{"formula": "Ni3Cu", "sg": "Imm2", "xc": "LDA", "remark": "doubtful: it includes the strain energy of another functional's geometry", "formation energy [eV per atom]": 0.0}
{"formula": "IrO3", "sg": "R-3c", "xc": "r²SCAN", "volume [Å³ per atom]": 11}
{"formula": "In3N2P", "sg": "P1, triclinic", "case": "neutral native N interstitial, 24-atom cell, μi = μi(pure element)", "xc": "HSE06", "formation energy [eV]": 2.4}
{"formula": "W2ReS3Se3", "sg": "Cm, monoclinic", "case": "2D sheet, 2-layer stack", "xc": "MS-B86bl", "remark": "doubtful", "work function [eV]": 3.5}
{"formula": "Zn3Se2Te", "sg": "I-4m2, tetragonal", "case": "(1 0 0) surface, thickness t = 8.2 Å", "xc": "PBEsol", "calculated band gap [eV]": 1.6}
{"formula": "ordered Zn0.2Cd0.8Se", "sg": "I-4, tetragonal", "xc": "PBEsol", "volume [Å³ per atom]": 27}
{"formula": "Sc3AgRh2Ge3", "sg": "Amm2", "xc": "PBEsol", "bulk modulus [GPa]": 138}
{"formula": "CaCuSn", "sg": "Pnma, orthorhombic", "case": "neutral native Ca interstitial, 24-atom cell, μi = μi(pure element)", "xc": "HSE06", "remark": "doubtful: it includes the strain energy of another functional's geometry", "formation energy [eV]": 2.8}
{"formula": "NaSr2Ta3O9", "sg": "P-3m1", "case": "neutral O vacancy (5-fold site), 30-atom cell, from the pure elements", "xc": "PBEsol", "formation energy [eV]": 6.6}
{"formula": "TaMo4CN4", "sg": "P3m1, trigonal", "xc": "MACE-MPA-0 (machine-learned potential)", "formation energy [eV per atom]": -0.4}
{"formula": "ordered LaRuIrAs1.5P0.5", "sg": "C2, monoclinic", "xc": "r²SCAN", "volume [Å³ per atom]": 19}
{"formula": "Mg6Rh2Pd", "sg": "P-3m1", "case": "Sn substituting for Mg (next to 3 Mg, 1 Pd and 3 Rh), 1 in 24", "xc": "optB88-vdW", "remark": "doubtful: it includes the strain energy of another functional's geometry", "substitution energy [eV]": 0.0}
{"formula": "Nb4NiInC2", "sg": "P-6m2, hexagonal", "case": "(11-20) surface, thickness t = 4.7 Å", "xc": "HSE06", "remark": "doubtful: it includes the strain energy of another functional's geometry", "surface energy [J/m²]": 2.4}
{"formula": "CaIr2In7", "sg": "I4/mmm, tetragonal", "xc": "PBEsol", "volume [Å³ per atom]": 22}
{"formula": "L10 TaIr", "xc": "r²SCAN", "lattice constant a [Å]": 2.869, "lattice constant c [Å]": 3.848}
{"formula": "La2Pd6P", "sg": "R-3m, rhombohedral", "xc": "MACE-MPA-0 (machine-learned potential)", "formation energy [eV per atom]": -0.9}
{"formula": "ordered Y2NiAl0.75Ga0.25", "sg": "I4/mmm, tetragonal", "xc": "BEEF-vdW", "remark": "doubtful: it includes the strain energy of another functional's geometry", "formation energy [eV per atom]": -0.4}
{"formula": "RuIr4Co3", "sg": "P4/mmm, tetragonal", "case": "(1 1 0) surface, thickness t = 7.5 Å", "xc": "PBEsol", "surface energy [J/m²]": 3.3}
{"formula": "Ba3OS2", "sg": "P-3m1", "case": "neutral O vacancy, 24-atom cell", "xc": "HSE06", "remark": "doubtful: the moment doesn't fit the electron count, so bands are partly filled on this k-mesh", "calculated widest gap near the Fermi level [eV]": 1.642, "calculated gap between filled and empty levels [eV]": 0.000, "net spin moment of the cell [μB]": 1.5, "largest spin moment on one atom [μB]": 0.029}
{"formula": "ZrIr2Ni", "sg": "P4/mmm, tetragonal", "case": "Fe substituting for Ni, site fraction 1/8", "xc": "r²SCAN", "remark": "doubtful", "density of states within about 0.4 eV of the Fermi level [states/eV per atom]": 0.669, "spin polarisation near the Fermi level [%]": 0.81, "net spin moment of the cell [μB]": 0.463, "largest spin moment on one atom [μB]": 2.815}
{"formula": "CaAgF3", "sg": "R3c, rhombohedral", "case": "(11-20) surface, thickness t = 11.9 Å", "xc": "r²SCAN", "electron affinity [eV]": 3.3}
{"formula": "Zn3S2Te", "sg": "Imm2", "case": "(100) surface, 9.9 Å film", "xc": "HSEsol", "remark": "doubtful: it includes the strain energy of another functional's geometry", "surface energy [J/m²]": 0.4}
{"formula": "ordered InTe0.5Se0.5", "sg": "P-6m2, hexagonal", "xc": "SevenNet-0+D3(BJ) (machine-learned potential)", "formation energy [eV per atom]": -0.4}
{"formula": "Nb4AlC2", "sg": "Cmcm", "case": "Cd substituting for Al, 1 in 4", "xc": "HSE06", "substitution energy [eV]": 1.8}